Cd-site In (4-fold site) in NaCd4As3 (space group R-3m) (1 in 16) was studied in PBEsol, where its DOS near EF (about ±0.4 eV) equals 0.119 states/eV per atom.
Cu3AsSe4 (space group I-42m) was studied in PBEsol, where its DOS near EF (about ±0.4 eV) equals 0.395 states/eV per atom.
A neutral Ir vacancy in IrRh3Cu3 (space group P63/m) (28-atom cell) was studied in PBEsol, where its DOS near EF (about ±0.4 eV) equals 1.078 states/eV per atom.
Within PBEsol, Au-site Cu in Au12Ge (space group Im-3) (4.17% Cu) (remark: doubtful) is found to have a DOS near EF (about ±0.4 eV) of 0.355 states/eV per atom.
Zr5Ga3O (space group P6_3/mcm) was studied in PBEsol, where its DOS near EF (about ±0.4 eV) equals 0.626 states/eV per atom.
A neutral Mo-site vacancy in TaMoC2 (space group P-3m1) (36-atom cell) was studied in HSE06, where its DOS near EF (about ±0.4 eV) equals 0.451 states/eV per atom.
Within r²SCAN, La2Pt6Pd2P (space group Cm) is found to have a DOS near EF (about ±0.4 eV) of 0.433 states/eV per atom.
A neutral Ca antisite on the Co site in Ca3CoRhO6 (space group R-3c) (44-atom cell) was studied in LDA, where its DOS near EF (about ±0.4 eV) equals 0.482 states/eV per atom, its near-EF spin polarization equals -31.22 %, its total magnetization of the cell equals 8.985 Bohr magnetons and its maximum spin magnetic moment on a single atom equals 2.670 Bohr magnetons.
Sn-site In in CaZnSn (space group P6_3mc) (1 in 8) was studied in r2SCAN+SOC, where its DOS near EF (about ±0.4 eV) equals 0.145 states/eV per atom.
Within HSE06, Cd-site Zn in CdSe (cadmium selenide) (space group Fm-3m) (1 in 16) is found to have a DOS near EF (about ±0.4 eV) of 0.089 states/eV per atom.
Within HSE03, Al-site Cd in Ba2CaPt7Al2 (space group C2/m) (1 in 6) is found to have a DOS near EF (about ±0.4 eV) of 0.329 states/eV per atom.
S-site Br in La8AsTe4S3 (space group R-3m) (1 in 6) was studied in LDA, where its DOS near EF (about ±0.4 eV) equals 0.424 states/eV per atom.
Within optB88-vdW, Au-site Hf in TiAu4 (space group I4/m) (25% Hf) is found to have a DOS near EF (about ±0.4 eV) of 0.777 states/eV per atom.
Within AM05+U, ScCu2O4 (space group C2/c) (remark: doubtful: the cells may differ in a second way, such as a distortion that only some of them made, so their differences needn't come from the stated change) is found to have a DOS near EF (about ±0.4 eV) of 0.254 states/eV per atom, a near-EF spin polarization of 93.02 % and a maximum spin magnetic moment on a single atom of 0.345 Bohr magnetons.
Within r²SCAN, a neutral Mg-site vacancy (site 1 of 2) in Mg4Ta3TiN8 (space group R-3m) (32-atom cell) is found to have a DOS near EF (about ±0.4 eV) of 0.237 states/eV per atom.
A neutral Sc-site vacancy in Sc3Ir2In3 (space group P-62m) (24-atom cell) was studied in r²SCAN, where its DOS near EF (about ±0.4 eV) equals 0.637 states/eV per atom.
Neutral H in an interstitial position in TiNb2Zn6 (space group P6/mmm) (27-atom cell) was studied in OFR2, where its DOS near EF (about ±0.4 eV) equals 0.510 states/eV per atom.
Within HSE06, a neutral Ta-site vacancy (11-fold site) in Ta5Ni4P4 (space group P-1) (26-atom cell) is found to have a DOS near EF (about ±0.4 eV) of 0.337 states/eV per atom.
Within PBEsol, a neutral Al-on-Si antisite in AlSi2O6 (space group C222) (36-atom cell) is found to have a DOS near EF (about ±0.4 eV) of 0.662 states/eV per atom.
Co3Si2 (space group P-3m1) was studied in optB86b-vdW, where its DOS near EF (about ±0.4 eV) equals 0.482 states/eV per atom.
Within mBEEF, Pt-site Li in Cu3Au-type PtNi3 (1 in 8) is found to have a DOS near EF (about ±0.4 eV) of 0.715 states/eV per atom, a near-EF spin polarization of -55.35 %, a total magnetization of the cell of 22.01 Bohr magnetons and a maximum spin magnetic moment on a single atom of 0.885 Bohr magnetons.
Within PBEsol, Pt-site Al in FePtPdCu (space group I-4m2) (1 in 8) is found to have a DOS near EF (about ±0.4 eV) of 0.604 states/eV per atom, a near-EF spin polarization of -47.57 %, a total magnetization of the cell of 29.14 Bohr magnetons and a maximum spin magnetic moment on a single atom of 3.148 Bohr magnetons.
Within mBEEF, F substituting for B in AlB2-type ScB2 (space group P6/mmm) (1 in 16) is found to have a DOS near EF (about ±0.4 eV) of 0.266 states/eV per atom.
A neutral Pt antisite on the Ni site (site 3 of 4) in Fe6CoPtNi4 (space group Cm) (36-atom cell) was studied in r2SCAN+rVV10, where its DOS near EF (about ±0.4 eV) equals 0.710 states/eV per atom, its near-EF spin polarization equals -63.19 %, its total magnetization of the cell equals 65.89 Bohr magnetons and its maximum spin magnetic moment on a single atom equals 3.045 Bohr magnetons.
Within r²SCAN, a neutral Y-site vacancy (next to 1 Bi, 7 Mg and 6 Y) in Mg5Y6Bi (space group Immm) (24-atom cell) is found to have a DOS near EF (about ±0.4 eV) of 0.836 states/eV per atom.
A neutral In-site vacancy (site 1 of 3) in In4HgSe3 (space group Pmn2_1) (32-atom cell) was studied in r²SCAN, where its DOS near EF (about ±0.4 eV) equals 0.224 states/eV per atom.
Within r²SCAN, Co5CuAl6 (space group Cmmm) is found to have a DOS near EF (about ±0.4 eV) of 0.376 states/eV per atom, a near-EF spin polarization of 29.93 % and a maximum spin magnetic moment on a single atom of 0.786 Bohr magnetons.
W-site vanadium in MgWRh6 (space group P4/mmm) (1 in 4) was studied in PBEsol, where its DOS near EF (about ±0.4 eV) equals 0.873 states/eV per atom.
A neutral Cu-site vacancy (next to 4 Cu and 8 Ti) in Ti3AgCu4 (space group Pmm2) (32-atom cell) was studied in v2-sregTM, where its DOS near EF (about ±0.4 eV) equals 0.840 states/eV per atom.
Within optB88-vdW, W-site Nb (next to 3 Se and 3 Te) in TaW3Se6Te2 (space group P-6m2) (1 in 9) is found to have a DOS near EF (about ±0.4 eV) of 0.349 states/eV per atom.
Within r²SCAN, a neutral Ti-site vacancy in Ti2Au (space group I4/mmm) (27-atom cell) is found to have a DOS near EF (about ±0.4 eV) of 0.790 states/eV per atom.
Within r²SCAN, a neutral Zn-on-Ga antisite in Zn2Ga (space group I4/mmm) (27-atom cell) is found to have a DOS near EF (about ±0.4 eV) of 0.219 states/eV per atom.